Simulation summary

We ran r²SCAN on NbRuSi (P-62m, No. 189) and found that its formation energy is -0.70 eV per atom. We ran rVV10 on a neutral In self-interstitial (In_i) in ordered In0.8Al0.2Sb (I-4, No. 82) (40-atom supercell, elemental reference states) (remark: doubtful: it includes the strain energy of another functional's geometry) and found that its formation energy is 1.58 eV. When Hg substituting for Tl (3-fold site) in Tl3NbO4 (Imm2) (1 in 12) is calculated with HISS (remark: doubtful), the calculated widest gap near the Fermi level is 1.687 eV. When a (11-20)-cut slab of FrLuSe2 (≈8-Å-thick layer, indices in the ordered crystal's lattice basis) is calculated with BEEF-vdW, the electron affinity is 2.52 eV. We ran DD-r2SCANH on P replacing S (P_S) (site 3 of 3) in Ba2HgS3 (Pnma, No. 62) (P doping level: 8.33%) and found that its calculated gap between filled and empty levels is 0.609 eV, its net spin moment of the cell is 1 μB and its largest spin moment on one atom is 0.384 μB. We ran HSE06 on a (001) slab of arsenopyrite-type iridium dinitride (6.9 Å thick film) and found that its calculated band gap is 0.00 eV. When Ge substituting for In in InBi (P-6m2) (1 in 18) is calculated with r2SCAN+SOC (remark: doubtful), the substitution energy is 0.66 eV. We ran r²SCAN on Cu substituting for Zn (site 1 of 3) in Mg2Zn5O7 (Imm2) (1 in 10) and found that its substitution energy is 2.54 eV. We ran WC on a (311) slab of IrSn2 (Fm-3m, No. 225) (3.8 Å thick film) and found that its work function is 4.15 eV. When SrSbO2Cl (Cmcm) is calculated with PBEsol, the static dielectric constant is 12.2. When a neutral H interstitial (H_i) in CaNi8 (I4/mmm, No. 139) (27 atoms/cell) is calculated with PBEsol+DMFT, the largest lasting moment of a d shell in the paramagnet is 0.312 μB and the largest instantaneous moment of a d shell is 1.018 μB. We ran PBEsol on the (100) surface of YNi4Sb2 (P42/mnm) (7.4 Å film) and found that its density of states within about 0.2 eV of the Fermi level is 1.259 states/eV per atom.